Calculations on gaseous MoF2(NH2) (name: amidodifluoromolybdenum) with binary-encounter-Bethe (BEB) theory on Hartree-Fock orbitals with an ωB97M-V threshold (remark: not checked against measurements; Hartree-Fock's electronic state may differ from DFT's) yield an electron-impact total ionization cross section (TICS) at 70 eV of 8.25 Å², an electron-impact total ionization cross section (TICS) at 100 eV of 8.54 Å², an electron-impact total ionization cross section (TICS) at 200 eV of 7.46 Å², an electron-impact total ionization cross section (TICS) at 500 eV of 4.74 Å² and an electron-impact total ionization cross section (TICS) at 1000 eV of 2.97 Å².

Calculations on gaseous HNMe2 (name: dimethylamine) with binary-encounter-Bethe (BEB) theory on Hartree-Fock orbitals with an ωB97M-V threshold (remark: not checked against measurements) yield an electron-impact total ionization cross section (TICS) at 70 eV of 8.22 Å², an electron-impact total ionization cross section (TICS) at 100 eV of 8.07 Å², an electron-impact total ionization cross section (TICS) at 200 eV of 6.45 Å², an electron-impact total ionization cross section (TICS) at 500 eV of 3.80 Å² and an electron-impact total ionization cross section (TICS) at 1000 eV of 2.30 Å².